Calculated properties

At the DFT (PBE) level, orthorhombic perovskite LaMnO3 shows a density of 6.55 g/cm³, an energy above competing phases of -34 meV/atom, a cohesive energy of 6.12 eV/atom and a states at Fermi level of 0.11 per eV per atom. In the lab, it shows a density of 6.57 g/cm³ and a cohesive energy of 6.084 eV per atom (perovskite).
According to r2SCAN+U+rVV10, PbFeU6O16 (Imm2) has a density of 10.32 g/cm³, an energy above competing phases of 7 meV/atom and a states at Fermi level of 0.26 per eV per atom.
According to DFT (PBE), CaBeSi (P63/mmc) has a density of 2.25 g/cm³, a cohesive energy of 3.74 eV/atom and a states at Fermi level of 0.28 per eV per atom.
At the r2SCAN+rVV10 level, Th2ICl7 (C2) shows a density of 4.51 g/cm³, an energy above competing phases of 49 meV/atom and a cohesive energy of 4.72 eV/atom.